Simulation summary

amorphous SiO₂ surface with OH at an areal density of 4.1 nm⁻², N atom (in C12H34N4Zr; bonded to H, 2 C and Zr; donating an H bond to O) of reacted Zr(NEtMe)4 (turned into C12H34N4Zr (with H2 from the slab, on O)), coverage 0.69 per nm² by r²SCAN+rVV10 (remark: one small patch, and a learned potential made the glass; the surface is metastable, as it has a lower form; other products may be lower) -> bond length N-H 1.05 Å, shortest bond length N-C 1.48 Å, longest bond length N-C 1.49 Å, bond length N-Zr 2.36 Å, hydrogen-bond length from H to its acceptor (donated to O) 1.70 Å, height above the adsorbate-free surface's top heavy atom 1.0 Å
β-Si₃N₄ (0001) facet functionalized with NH₂ at 6.0/nm² and NH at 6.0/nm², surface N atom (bonded to H and Si, and to Si of the adsorbate; donating an H bond to N; level with the adsorbate-free surface's top heavy atom) beside the adsorbed product of the step N-SiHCl2* + NH3 → N-SiHCl(NH2)* + HCl (earlier: SiHCl3 binds at N-H and loses Cl as HCl), coverage 0.67 per nm² by r²SCAN+rVV10 (remark: the product may have lower forms) -> bond length N-H 1.02 Å, bond length N-Si 1.73 Å, bond length N-Si (to the adsorbate) 1.68 Å, hydrogen-bond length from H to its acceptor (donated to N) 1.93 Å